Computed values

According to PBEsol, the band of the O-H stretch of OH bonded to Si (one mode per cell) at the reacting site before the step Hf-O-H* + ZrCl4 → Hf-O-ZrCl3* + HCl (earlier: HfCl4 binds at O-H and loses Cl as HCl, then H2O replaces the grafted group's Cl with OH, releasing HCl (three times)) on low-cristobalite SiO2(101) (single-silanol coverage: 4.9 nm⁻²) (1.6 nm² cell) has a mean internuclear distance r of the bonds taking part in the stretch of 0.975 Å.